Computed values

When Mg₂Zn₂Te₃Se in R3m is calculated with PW91, the harmonic mean of the directional hole effective masses is 0.299 mₑ.
When a 2D sheet of WSSe in R3m (1 layer) is calculated with LDA, the harmonic mean of the directional hole effective masses is 0.471 mₑ.
We ran rSCAN on ZnIn2Te4 in I-4 and found that its harmonic mean of the directional hole effective masses is 0.242 mₑ.
We ran PBE+D3(BJ) on a sheet of BiTeI in P3m1 (2 layers) and found that its harmonic mean of the directional hole effective masses is 0.753 mₑ.
When a 2D sheet of γ-InSe (2 layers) is calculated with LDA, the harmonic mean of the directional hole effective masses is 1.723 mₑ.
We ran PBEsol on AlGa₃SbAs₃ in R3m (remark: doubtful: the gap is so narrow that the bands may be inverted) and found that its harmonic mean of the directional hole effective masses is 0.071 mₑ.
When a sheet of ScCl3 in R-3 (2 layers) is calculated with vdW-DF-C09 (remark: doubtful), the harmonic mean of the directional hole effective masses is 1.500 mₑ.
When Ge2SSe in P21/m is calculated with PBE, the harmonic mean of the directional hole effective masses is 0.480 mₑ.
When a 2D sheet of SnGeSSe in Pm (4 layers) is calculated with rVV10, the harmonic mean of the directional hole effective masses is 0.457 mₑ.
When Ga5As4Sb in Imm2 is calculated with GLLB-SC, the harmonic mean of the directional hole effective masses is 0.066 mₑ.
We ran rSCAN on anti-Ruddlesden–Popper Ca₄Bi₂O and found that its harmonic mean of the directional hole effective masses is 0.218 mₑ.
When LiSbTi₂O₆ in R3 is calculated with PBE (remark: doubtful), the harmonic mean of the directional hole effective masses is 2.471 mₑ.
When Cd₅HgS₃TeSe₂ in Pm is calculated with revPBE+D3(BJ), the harmonic mean of the directional hole effective masses is 0.198 mₑ and the enthalpy of mixing ΔH_mix from the Pm end members Cd₅HgS₃Te₃ and Cd₅HgS₃Se₃ is 0.086 meV atom⁻¹.
We ran PBE on BaPbZrSnO₆ in F-43m (remark: doubtful) and found that its harmonic mean of the directional hole effective masses is 1.450 mₑ.
When Ag₃TeS₃Cl in R3m is calculated with AM05, the harmonic mean of the directional hole effective masses is 0.928 mₑ.
We ran r²SCAN+D3(BJ) on H₄CdZnO₄ in P2/m and found that its harmonic mean of the directional hole effective masses is 1.214 mₑ.
When Sc₂AlN₃ in Cmc2₁ is calculated with LDA, the harmonic mean of the directional hole effective masses is 0.413 mₑ.
We ran r2SCAN on Rb₂O₆IBr in R3m and found that its harmonic mean of the directional hole effective masses is 1.613 mₑ, its highest zone-center phonon frequency of the computed cell is 803.2 cm^-1 and its enthalpy of mixing ΔH_mix from the R3m end members RbO₃Br and RbO₃I is 9.835 meV atom⁻¹.
We ran GLLB-SC on Ge4SeS3 in R3m and found that its harmonic mean of the directional hole effective masses is 0.420 mₑ.
When a sheet of WMoS2Se2 in Cm (2 layers) is calculated with r²SCAN+D3(BJ), the harmonic mean of the directional hole effective masses is 1.267 mₑ.
When Mg2SnSiN4 in I-4 is calculated with PBE+D3, the harmonic mean of the directional hole effective masses is 1.078 mₑ.
We ran LDA on a 2D sheet of TiSn₂S₆ in C2/m (2 layers) and found that its harmonic mean of the directional hole effective masses is 0.303 mₑ.
When ordered Hg₀.₂Zn₀.₈S in R3m is calculated with PBEsol+D3(BJ), the harmonic mean of the directional hole effective masses is 0.468 mₑ.
We ran PBEsol on Sc₂InN₃ in Immm (remark: doubtful) and found that its harmonic mean of the directional hole effective masses is 0.589 mₑ.